| compound | space group | theory | bulk modulus [GPa] |
|---|---|---|---|
| Mg₂Sn₂P₃As | C2 | DFT-PBEsol | 58 |
| TaTi₂SiC₄ | P3m1 | DFT-HSE06 | 198 |